First-principles data

hexagonal Hf$_4$InPC$_2$ in P$\bar{6}$m2; PBEsol; ΔH$_f$: -1.0 eV per atom
Hf2PbAs3 in P-4m2; r2SCAN; a: 3.892 Å; c-axis length: 8.267 Å; ρ: 10.46 g cm⁻³; mean NN distance: 2.765 Å; mean bond length at the Pb site for 8-fold coordination: 2.915 Å